DFT results

When the reaction O-[C3H9Si]* + Ru(EtCp)2 → O-Ru(EtCp)* + [C3H9Si]EtCp (Ru(EtCp)2 = bis(ethylcyclopentadienyl)ruthenium) at a full inhibitor layer of hexamethyldisilazane (bound by SiMe3(NHSiMe3) + H* → SiC3H9* + SiC3H11N; 0.7 per nm²) on methylated amorphous SiO₂ with 2.8 Si-CH₃/nm² and 1.4 OH/nm² (model of SiOCH) (1.45 nm² supercell) is calculated with r²SCAN+rVV10 (remark: not checked against measurements; from a constrained structure, not a true saddle; one patch of a glass that a learned potential made; the slab may have a lower form), the transition-state energy (relative to the separated reactants) is 3.63 eV and the activation barrier (from the adsorbed state) is 4.35 eV.
When the reaction [C5H7O2]* + Ru(tmm)(CO)3 → [C5H7O2]Ru(tmm)(CO)2* + CO (Ru(tmm)(CO)3 = tricarbonyl(trimethylenemethane)ruthenium) at a full inhibitor layer of acetylacetone (enol) (bound by Hacac + OH* → C5H7O2* + H2O; 3.6 per nm²), less one molecule per cell, on amorphous Al₂O₃ with 7.2 OH per 100 Å² of surface (1.11 nm² supercell) is calculated with rev-vdW-DF2//r²SCAN+rVV10 (remark: not checked against measurements; an unconfirmed saddle; one patch of a glass that a learned potential made; the slab has a lower form), the transition-state energy (relative to the separated reactants) is 1.51 eV and the activation barrier (from the adsorbed state) is 1.88 eV.